DFT results

vapor-phase ligand metathesis of MoO<sub>2</sub>Br<sub>2</sub> with BCl<sub>3</sub> giving MoO<sub>2</sub>BrCl and BBrCl<sub>2</sub> | ωB97X-D3(BJ) | entropy change of the reaction at 298 K and 1 bar: 16.3 J/(mol K) | ΔZPVE from reactants to products: -0.3 kJ mol⁻¹
gas-phase oxidative addition Rh(acac)(cod) + NH3 → RhH(acac)(NH2)(cod), acac: acetylacetonate, cod: 1,5-cyclooctadiene | ωB97X-D3(BJ) (remark: a species has a lower, rearranged form) | entropy change of the reaction at 298 K and 1 bar: -146.3 J/(mol K) | ΔZPVE from reactants to products: 4.6 kJ mol⁻¹